First-principles data

## IrCl(CO)3 adsorbed on Si-terminated IrSi(011) (axes b < a < c) precovered with 3.8 N(CH3)2 per nm², 1.57 nm² cell
r2SCAN+rVV10//rev-vdW-DF2 results
remark: the same calculation in rev-vdW-DF2 missed its lab check on clean surfaces; it may split as it lands
surface binding energy of the adsorbate, Eb (negative if bound): -2.88 eV

## 2-atom aluminum cluster supported on monolayer SnS2 in the 1T phase
r2SCAN+rVV10 results
remark: this method missed its lab check; reactions weren't searched for, so a lower one may exist
energy of a surface-bond-breaking form relative to the ground-state intact form: -1.16 eV

## gaseous (CH2SiH2)2, name: 1,3-disilacyclobutane
G0W0@ωB97X-D3(BJ)//ωB97X-D3(BJ) results
vertical ionization energy from occupied level 7 (counted from the HOMO, degenerate levels as one): 14.1 eV
vertical ionization energy from occupied level 8 (counted from the HOMO, degenerate levels as one): 15.1 eV
vertical ionization energy from occupied level 9 (counted from the HOMO, degenerate levels as one): 16.9 eV
vertical ionization energy from occupied level 10 (counted from the HOMO, degenerate levels as one): 17.2 eV

## HfZrO4 in Pc, Y on Zr's site, polar orthorhombic phase, Hf and Zr in alternate (001) planes, charge 0, spin 1/2, about C1 symmetry, nucleus: Hf with 7 O at 2.05 to 2.21 Å, 2.16 Å from the atom with the most spin
DD-PBE0 on HSE06 geometries results
remark: a lower, rearranged state exists; the isotropic part lacks core polarization
¹⁷⁷Hf Fermi contact hyperfine interaction: -19.8 MHz
axial part (A∥ − A_iso)/2 of the ¹⁷⁷Hf hyperfine tensor: 0.66 MHz

## rhodium aluminide (RhAl) in #221, La solute, chemical potentials bounded by the elemental phases or spontaneous vacancy formation, competing compounds not considered
optB86b-vdW on r2SCAN geometries results
remark: the same calculation in r2SCAN missed its lab check; may not be converged with the cell's size; this route is in doubt
equilibrium Ea for Rh-vacancy-assisted diffusion from the ground-state site, Rh-rich: 8.83 eV
equilibrium activation energy Q for diffusion via Rh vacancies in the Al-rich limit, measured from its lowest-energy site: 3.64 eV

## diamond (carbon), point defect Tc_C, spin magnetic moments of 1 and 0 μB in charge states 0 and -1, respectively
HSE06 results
remark: such energies were too low in their lab check
vertical photoluminescence energy for electron capture at charge 0: 2.29 eV
vertical photoionization energy for electron emission from charge state -1: 2.35 eV
Eem for hole capture at q = -1 (vertical, if radiative): 2.94 eV
vertical optical transition energy for hole ionization at q = 0: 3.01 eV

## Ru(0001), with a quarter layer of O in hcp hollows (2×2), C atom (bonded to 3 C and Hf; one of 2 alike) of intact adsorbed Hf(MeCp)2Me(OMe), coverage 0.57 per nm²
PBEsol ΔSCF on r2SCAN+rVV10 geometries results
remark: not checked against measurements; at best metastable, as a reacted form is lower
core-level C 1s binding-energy shift (relative to C bonded to 3 C and Hf in gaseous Hf(MeCp)2Me(OMe), after adding the adsorbate-free surface's work function): -0.10 eV

## monoclinic hafnia in #14, Sr_Hf–Ti_Hf complex, minimum-energy configuration at every charge state
r²SCAN results
remark: the pair may not be bound; the supercell may bias an open shell's anisotropy; not checked against measurements
P_min (q = -3, EF at VBM), lowest principal value of the elastic dipole tensor Pij (P > 0 for expansion): 12.4 eV
median eigenvalue of Pij for q = -3 and EF = Ev (positive = lattice expansion): 14.6 eV
highest principal component of the elastic dipole tensor, P_max (charge state -3, Fermi level at the valence band maximum, positive for expansion of the host): 31.7 eV